Computed values

Calculations on an ordered monolayer of the carboxylic acid C5H10O2 (R-COOH → RCOO* + ½ H2, R = butyl) on bare Rh(111) (4.02 molecules per nm², 1 per cell) with BEEF-vdW on rev-vdW-DF2 geometries (remark: this kind of calculation missed its lab check; such changes were mostly too negative) yield a change in work function after coating (Δφ) of -1.38 eV.

With HSE06 (partly with r²SCAN force constants) + T-matrix and Boltzmann transport, we obtain for an interstitial Ni atom in baddeleyite (zirconia) (q = +2, w/o free-carrier scattering, directional avg.) (remark: the same calculation in r2SCAN missed its lab check on dopants that give free carriers; the defect's scattering is probably a little low; the host's anharmonic force constants fit less well than usual) a lattice heat conductivity for 1 × 10¹⁷ defects per cubic centimetre at 300 K of 10.6 W m-1 K-1, a lattice thermal conductivity κL (300 K, 1e18 defects/cm³) of 10.6 W m-1 K-1, a κph (T = 300 K, n_def = 1 × 10¹⁹ cm⁻³) of 10.5 W m-1 K-1, a lattice thermal conductivity κL (300 K, 1e20 defects/cm³) of 9.39 W m-1 K-1 and a phonon heat conductivity for 1 × 10²¹ defects per cubic centimeter at 300 K of 5.80 W m-1 K-1.

With TASK, we obtain for interstitial O near the a-HfO2/a-InGaZnO4 interface (5.5 Å deep in the a-HfO2 layer measured from interface 2, with bonds to 2 Hf and 1 O when charged +2, and to 3 Hf when charged -2) (remark: one site in one model; a metastable level in HSE06; the glass itself may hold the carrier; not converged with the cell's size; its depth differs with its charge; the same calculation in HSE06 missed its lab check) a -1/-2 CTL referenced to the VBM of amorphous InGaZnO4 of 0.93 eV.

With PBEsol ΔSCF on HSE06 geometries, we obtain for an O atom (bonded to 2 Al at 1.75 to 1.84 Å and 1 In at 2.23 Å; 1.3 Å into the amorphous Al2O3 from the interface) in a stack of amorphous Al2O3 on amorphous InGaZn4O7 (remark: atoms' shifts narrowly missed their lab check; one small model of the interface) an O 1s XPS peak shift towards higher binding energy from the average position inside the amorphous Al2O3 of -0.35 eV, an initial-state shift ΔEB of the O 1s level relative to its mean in the interior of the amorphous Al2O3 of 0.10 eV and a final-state part of the O 1s CLS (vs. a-Al2O3 interior mean) of -0.45 eV.

Calculations on the reaction Al(MeCp)I* → Al(MeCp)* + I* on Al-terminated D023-ZrAl3(110) with harmonic transition-state theory on RPBE//rev-vdW-DF2 (remark: no saddle was found on the path) yield a log10 kb (s⁻¹ per site, unit coverages) at 300 °C of 9.6.

Calculations on dissolved K in copper in Fm-3m, no. 225 with DFT (r2SCAN) (remark: this method missed its lab check on differences between solutes) yield an activation energy for vacancy-mediated diffusion at equilibrium, referenced to the most stable site of 1.24 eV.

Calculations on a B atom (in B2H5; bonded to 4 H and B) of the adsorbed product of the step B2H6 → H* + B2H5* (B2H6 dissociates at its B-H bond) on clean TiN(100) (surface concentration Γ = 0.86 nm⁻²) with r²SCAN+rVV10 (remark: the product may have lower forms) yield a length of the shortest boron–hydrogen bond of 1.19 Å, a maximum bond distance r_max(B–H) of 1.33 Å, a bond distance R(B–B) of 1.75 Å and a height along the surface normal, measured from the adsorbate-free slab's topmost heavy atom of 3.8 Å.

Calculations on an O atom (bonded to 3 Ga; 2.25 Å from the defect) at an O vacancy (charge +2; the missing O was bonded to 3 Ga; nearest metals Ga at 1.9 Å, Ga at 2.2 Å, Ga at 2.9 Å, Ga at 3.0 Å and Ga at 3.2 Å) in Ga2O3 in the amorphous state with HSE06 on r²SCAN geometries (remark: such values missed their lab check; a learned potential made the glass; includes a lasting rearrangement of the glass) yield a ¹⁷O quadrupole coupling C_Q (eQV_zz/h) of 6.05 MHz.

Calculations on a vacancy–H defect pair (Va_Si–H_i) in quartz (silica) in P3_221, no. 154 (total magnetic moment 1 μB for q = -2 and 0 μB for q = -3, metastable configuration at q = -3) with hybrid DFT (HSE06) (remark: one charge is never the lowest (negative U); an unsure charge correction; one vibration describes it poorly; such values missed their lab check) yield a Huang–Rhys factor S for relaxation in charge state -2 from the geometry of charge state -3 of 27, an effective phonon frequency ħΩ for charge state -2 in the -2/-3 configuration coordinate diagram of 42 meV, a Huang–Rhys factor S for relaxation in charge state -3 from the geometry of charge state -2 of 100 and an effective phonon frequency ħΩ for charge state -3 in the -2/-3 configuration coordinate diagram of 22 meV.

With RPBE//rev-vdW-DF2, we obtain for the reaction CH3CH2OH* → CH3CHOH* + H* on Mo(110) precovered with 1.7 C6H6 per nm² (1.75 nm² cell) a reverse barrier height, Eb,rev, from products at infinite separation on the surface of 0.89 eV.

With DFT (r2SCAN), we obtain for a Zn atom (with a share of the trapped electrons; neighbours O at 1.96 and 2.02 Å; H at 1.76 Å; nearest metal Zn at 2.51 Å; 1.71 Å from the defect) at an O vacancy with one H 2.7 Å away (charge -1; as H on metal; the missing O was bonded to 4 Zn; the metals nearest to the vacant site are Zn at 1.6 Å, Zn at 1.7 Å, Zn at 1.7 Å, Zn at 2.8 Å and Zn at 3.1 Å) in amorphous In-Zn-O with In:Zn = 1:5 (remark: a learned potential made the glass; metals trap two of the electrons, and in HSE06 such forms are almost never as stable as charge +1) a s-electron gain inside the atomic sphere vs. the same atom with no defect of 0.06.

Calculations on Sn4Ni3 in C2/m, no. 12 (Ni3Sn4 structure type (b < c < a, β = 105°), uniaxial-stress tensile loading along [100]) with DFT (r2SCAN) yield an interatomic distance of the most elongated Ni-Sn neighbor pair at 0% strain in tension of 2.746 Å, an interatomic distance of the most elongated Ni-Sn neighbor pair at 1% strain in tension of 2.760 Å, an interatomic distance of the most elongated Ni-Sn neighbor pair at 2.5% strain in tension of 2.786 Å, an interatomic distance of the most elongated Ni-Sn neighbor pair at 5% strain in tension of 2.842 Å, an interatomic distance of the most elongated Ni-Sn neighbor pair at 7.5% strain in tension of 2.911 Å and an interatomic distance of the most elongated Ni-Sn neighbor pair at 10% strain in tension of 3.014 Å.